Computed values

BEEF-vdW predicts that Pb3GeS4 [R-3m] has a mean atomic volume of 26 Å³ per atom. PET-OMat-S (machine-learned potential) predicts that MoCr3Nb2 [R-3m, #166] (+1% equibiaxial strain in (0001)) has a mean atomic volume of 15 Å³ per atom. r2SCAN gives AuK5I3Br [Cm, #8] an orientationally averaged effective hole mass (harmonic average) of 5.239 m0, an ω_max(Γ) of the simulation cell of 131.6 cm^-1 and a ΔE_mix vs. C2/m K5AuI4 and C2/m K5AuBr4 of 3.968 meV per atom. BEEF-vdW predicts that SnGe5Se5Te [P3m1] (at 1 GPa) has a mean atomic volume of 26 Å³ per atom.